Computed values

EtSH adsorbed on amorphous Si3N4 with 4.3 F and 4.3 NH per nm² (intact molecule, surface coverage 0.86 nm^-2) was studied in r2SCAN+rVV10 (remark: one small patch, and a learned potential made the glass; the surface is metastable, as it has a lower form), where its shortest H-bond distance r(H···S), surface N-H donor equals 2.56 Å.